Simulation summary

DD-PBE0 on HSE06 geometries predicts that Cr on Ge's site in rutile GeO2 [P42/mnm] (charge +1, spin 1/2, about D2h symmetry, nucleus: Cr with 6 O at 1.84 to 1.88 Å, part of the defect and with the most spin) has a Voronoi spin population of the atom of 1.285 electrons.